Calculated properties

## MgRh2Si (P4/mmm)
DFT-r2SCAN results
formation enthalpy: -0.79 eV atom⁻¹

## Ti6VIr5 (Cmmm)
DFT-r2SCAN results
formation enthalpy: -0.86 eV atom⁻¹

## FrBiS2 (R-3m)
r2SCAN+rVV10 results
formation enthalpy: -0.89 eV atom⁻¹

## ScNiRuIn (Pmmm)
DFT-r2SCAN results
formation enthalpy: -0.45 eV atom⁻¹

## Y4SnAsTe2 (P2/m)
r2SCAN+rVV10 results
formation enthalpy: -1.53 eV atom⁻¹

## UBr4F (I4/m)
r2SCAN+rVV10 results
formation enthalpy: -1.88 eV atom⁻¹

## Ba2AuBi5 (I4mm)
r2SCAN+rVV10 results
formation enthalpy: -0.53 eV atom⁻¹

## CrO(PO4) (P-1)
r2SCAN+U results
formation enthalpy: -2.08 eV atom⁻¹

## Cr4CoIr3 (I4/mmm)
DFT-r2SCAN results
formation enthalpy: -0.12 eV atom⁻¹

## BaRhZn4 (Pmma)
DFT-r2SCAN results
formation enthalpy: -0.30 eV atom⁻¹

## CePuMn2As2O2 (P4mm)
DFT-r2SCAN results
formation enthalpy: -2.05 eV atom⁻¹

## FeCrO4F (C2/c)
r2SCAN+U results
formation enthalpy: -1.83 eV atom⁻¹

## CsNpPuO6 (C2/m)
DFT-r2SCAN results
formation enthalpy: -2.91 eV atom⁻¹

## NiPS (Pca2_1)
DFT-r2SCAN results
formation enthalpy: -0.43 eV atom⁻¹

## Rb2NaHgCl5 (Cmc2_1)
r2SCAN+rVV10 results
formation enthalpy: -1.76 eV atom⁻¹

## CsNi(SeO4)2 (R-3)
r2SCAN+U results
formation enthalpy: -1.04 eV atom⁻¹

## Ti2TaPt3 (Imma)
DFT-r2SCAN results
formation enthalpy: -0.88 eV atom⁻¹

## Na2NiNpO6 (I4/mmm)
r2SCAN+U results
formation enthalpy: -1.94 eV atom⁻¹

## Ba2CaLa (P4mm)
DFT-r2SCAN results
formation enthalpy: 0.08 eV atom⁻¹

## PrYb3S6 (P2_1/m)
r2SCAN+rVV10 results
formation enthalpy: -2.16 eV atom⁻¹

## K3Ca2NpO6 (C2/m)
r2SCAN+U results
formation enthalpy: -2.76 eV atom⁻¹

## Ce2Re2Si2C (C2/m)
DFT-r2SCAN results
formation enthalpy: -0.62 eV atom⁻¹

## AgCd2WO6 (C2/m)
DFT-r2SCAN results
formation enthalpy: -1.45 eV atom⁻¹

## CsNaAsH (P3m1)
r2SCAN+rVV10 results
formation enthalpy: -0.47 eV atom⁻¹